DFT results

Be8OSe7 (P3m1) was studied in PBEsol, where its Im(ñ) at 193 nm equals 2.654 and its long-wavelength index of refraction (isotropic average) equals 2.490.
Within LDA, Ga2In2S3Te3 (Cm) (remark: doubtful) is found to have an Im(ñ) at 193 nm of 2.334.
B2 AlPt (Pm-3m) was studied in v2-sregTM, where its Im(ñ) at 193 nm equals 1.671.
Within r2SCAN, cassiterite (O2Sn) (remark: doubtful: two programs disagree under PBEsol) is found to have an Im(ñ) at 193 nm of 0.465.
Within r2SCAN, Hf_Ga in wurtzite GaN (P63mc) (1-in-18 replacement) (remark: doubtful) is found to have an Im(ñ) at 193 nm of 1.318.
Within PBEsol, Ni3Ag5Au4In4 (P-43m) (remark: doubtful) is found to have an Im(ñ) at 193 nm of 1.566.
O8Sr3Ta2 (R-3m) was studied in r2SCAN (remark: doubtful: two programs disagree under PBEsol), where its Im(ñ) at 193 nm equals 0.642.
Within r2SCAN, monoclinic Mo2O8Zr (C2/c) (remark: doubtful: two programs disagree under PBEsol) is found to have an Im(ñ) at 193 nm of 1.247.
Al2Rb2SSe3 (P1) was studied in PBEsol, where its Im(ñ) at 193 nm equals 1.737 and its long-wavelength index of refraction (isotropic average) equals 1.993.
ilmenite NiO3Ti (R-3) was studied in PBEsol (remark: doubtful: two programs disagree under PBEsol), where its Im(ñ) at 193 nm equals 1.134.
Within HSE06+BSE, SrH2F4 (Fddd) is found to have an Im(ñ) at 193 nm of 0.000.
Within LDA, Pt_Ge in GeS2 (P42/nmc) (1-in-8 replacement) (remark: doubtful) is found to have an Im(ñ) at 193 nm of 1.939.